DFT results

- Ba2PdGa [R3m]: r²SCAN+rVV10 formation energy from the elements -0.53 eV/atom
- Ba2TlIO6 [R-3]: HSE computed direct band gap 3.740 eV, direction-averaged hole mass mh (harmonic mean) 0.943 m0
- rhombohedral VB₂ (vanadium diboride) [R3̄m, #166]: GGA-PBEsol lowest zone-centre optic mode frequency (negative when imaginary) 288.6 1/cm
- YScRhNi [F-43m]: GGA-PBEsol cell volume per atom 17.4 Å3/atom
- monoclinic Rb₂Cs₂ThO₄ [C2/m, #12]: r²SCAN ρ 5.517 g/cm3, average nearest-neighbor distance ⟨dNN⟩ 2.530 Å, lattice parameter along the a axis 13.30 Å, cell length b 3.792 Å, cell parameter along the c axis 9.841 Å, lattice parameter β (conventional cell) 117.3 degrees
- YLuBiO2 [I4mm]: rev-vdW-DF2 (remark: doubtful: it includes the strain energy of another functional's geometry) formation energy from the elements -2.82 eV/atom
- rhombohedral CdZnS₂ [R3m, #160], +4.5% shear strain between [0001] and [11-20]: optB88-vdW computed band-gap energy 1.12 eV
- monoclinic Ag₂HfBr₂Cl₄ [C2/m, #12]: r²SCAN+rVV10 (remark: doubtful) electron effective mass 0.98 m0
- Hf2GaC [P63/mmc]: HSE computed band-gap energy 0.00 eV
- rhombohedral CdBe₃STe₃ [R3m, #160]: r²SCAN electron effective mass 0.29 m0
- rhombohedral TlAsSe₂ [R3m, #160]: GGA-PBEsol c33 74.87 GPa, c44 23.17 GPa, Poisson's ratio (Hill) 0.286, longitudinal wave velocity of the polycrystalline aggregate 3.229 km s⁻¹, polycrystalline transverse sound velocity 1.768 km s⁻¹, ΘD (elastic) 201.2 K
- Cu2CdGeSe3Te [Cm], -0.5% uniaxial strain along [010]: MACE-MPA-0 (machine-learned potential) lowest zone-centre optic mode frequency (negative when imaginary) 45.96 1/cm
- hexagonal Ti₄AuSiC₂ [P6̄m2, #187]: r²SCAN+SOC cell volume per atom 13.3 Å3/atom
- BaNb2O6 [C2/m], -0.8% uniaxial strain along [001]: optB88-vdW total energy per atom referenced to zero strain 0.435 meV atom⁻¹, σ (uniaxial, tension positive) -1.111 GPa
- rhombohedral H₃SBr [R3m, #160], +3% uniaxial strain along [1-100]: r²SCAN+D4 cell volume per atom 15.1 Å3/atom
- tetragonal V₂Rh₂ZnIn [P4mm, #99]: GGA-PBEsol (remark: doubtful) density of states within about 0.4 eV of the Fermi energy 0.849 states/eV per atom